According to LAK on r2SCAN geometries, an In atom (bonded to 6 O; 3.93 Å from the defect) at an O vacancy holding two H (charge 0; as two H on metals; the missing O was bonded to 2 In and 2 Zn; nearest metals Zn at 2.1 Å, In at 2.3 Å, In at 2.5 Å, In at 3.0 Å and Zn at 3.3 Å) in a-In-Zn-O (cation ratio In:Zn = 2:1) (remark: such values missed their lab check, which had only other elements; a learned potential made the glass; includes a lasting rearrangement of the glass) has an indium-115 quadrupolar coupling C_Q of 134 MHz. At the r²SCAN level, an In atom (bonded to 6 O at 2.10 to 2.28 Å) (the lower in coupling of 2 such) in amorphous In2O3 (defect-free, quenched sample 7) (remark: such values missed their lab check, which had only other elements; a learned potential made the glass) shows an indium-115 quadrupolar coupling C_Q of -162 MHz and an EFG asymmetry parameter η of 0.77. According to r²SCAN, an In atom (bonded to 6 O at 2.06 to 2.31 Å) in amorphous 3:1:1 indium-gallium-zinc oxide (melt-quench model no. 7, without defects) (remark: such values missed their lab check, which had only other elements; a learned potential made the glass) has an indium-115 quadrupolar coupling C_Q of -140 MHz and an EFG asymmetry parameter η of 0.68. According to HSE06 on r2SCAN geometries, an In atom (bonded to 6 O at 2.13 to 2.38 Å) in a-In-Ga-O (cation ratio In:Ga = 2:1) (melt-quench model no. 3, without defects) (remark: such values missed their lab check, which had only other elements; a learned potential made the glass) has an indium-115 quadrupolar coupling C_Q of -98 MHz.